DFT results

We ran GGA-PBEsol on cubic Mo3 Ni1 [Pm3̄n] (on the lattice of Ta3Ni) (remark: without LO-TO splitting) and found that its highest optical phonon frequency at Γ is 200 cm⁻¹.